First-principles data

Ag2AlBS4 (space group I-4) was studied in mTASK, where its me* equals 0.42 mₑ.